Computed values

intermetallic CoPd₂Ni (No. 156) was studied in PET-OMat-S (machine-learned potential), where its E_f equals 0.1 eV per atom.
In₄NP₃ (No. 160) was studied in BLYP (remark: doubtful: it includes the strain energy of another functional's geometry), where its E_f equals -0.1 eV per atom.
In₂AlN₃ (indium aluminum nitride) (No. 36) was studied in PET-OMat-S+D3(BJ) (machine-learned potential), where its E_f equals -0.5 eV per atom.
Within DFT (PBEsol), intermetallic LaSn₂Pb (No. 123) (remark: doubtful: it includes the strain energy of another functional's geometry) is found to have an E_f of -0.6 eV per atom.
Within DFT (PBEsol), In₂HfGeO₇ (No. 8) is found to have an E_f of -2.2 eV per atom.
B₅P₃Sb₂ (No. 160) was studied in DFT (PBEsol), where its E_f equals 0.0 eV per atom.
intermetallic MnCoNi₆ (No. 123) was studied in LAK (remark: doubtful: it includes the strain energy of another functional's geometry), where its E_f equals -0.1 eV per atom.
Pb₆OTe₅ (No. 12) was studied in SevenNet-0 (machine-learned potential), where its E_f equals -0.5 eV per atom.
Within PBE+U, Cs₂RbCoF₆ (cesium rubidium cobalt fluoride) (No. 2) is found to have an E_f of -2.8 eV per atom.
Within PET-MAD-S 1.6 (machine-learned potential), SnSiS₂F₂ (No. 31) (remark: doubtful: it includes the strain energy of another functional's geometry) is found to have an E_f of -1.5 eV per atom.
Within MACE-MPA-0 (machine-learned potential), K₂TaNbS₆ (potassium tantalum niobium sulfide) (No. 25) is found to have an E_f of -1.0 eV per atom.
barium hafnium sulfide (No. 156) was studied in DFT (PBEsol), where its E_f equals -1.6 eV per atom.